First-principles data

Ba2AgAl (R3m)
functional: r²SCAN
density: 3.925 g/cm³
mean distance to the nearest neighbour: 3.121 Å
lattice constant a: 4.756 Å
lattice constant c: 26.53 Å
mean distance from the Ag site to its 3 nearest neighbours: 2.746 Å